When HfN (space group P6_3/mmc, no. 194) (+3% biaxial strain parallel to (0001), zero out-of-plane strain) is calculated with DFT (PBEsol) (remark: doubtful: the k-mesh, or the interpolation on it, may be too coarse), the density of states within about 0.2 eV of the Fermi energy is 0.254 states/eV per atom and the mean magnitude of the group velocity on the Fermi surface is 5.096 10⁵ m/s.
When Nb3RuN4 (space group P3m1, no. 156) (biaxially strained by +0.75% in the (0001) plane) is calculated with DFT (PBEsol), the density of states within about 0.2 eV of the Fermi energy is 0.445 states/eV per atom, the E_strain is 1.584 meV per atom and the mean in-plane normal stress in the tension-positive convention is 3.118 GPa.